Calculated properties

| formula | space group | method | result |
|---|---|---|---|
| VTiO<sub>4</sub> | #20 | hybrid DFT (HSE06) | max. abs. magnetic moment per V atom (within atomic spheres) 0.80 Bohr magnetons |
| Li<sub>3</sub>NiAsO<sub>7</sub>C | #11 | hybrid DFT (HSE06) | max. abs. magnetic moment per Ni atom (within atomic spheres) 1.71 Bohr magnetons |
| IrY<sub>3</sub>O<sub>7</sub> | #11 | hybrid DFT (HSE06) | max. abs. magnetic moment per Ir atom (within atomic spheres) 0.89 Bohr magnetons; max. abs. magnetic moment per O atom (within atomic spheres) 0.19 Bohr magnetons |
| InMnCsF<sub>6</sub> | #74 | hybrid DFT (HSE06) | max. abs. magnetic moment per Mn atom (within atomic spheres) 4.21 Bohr magnetons |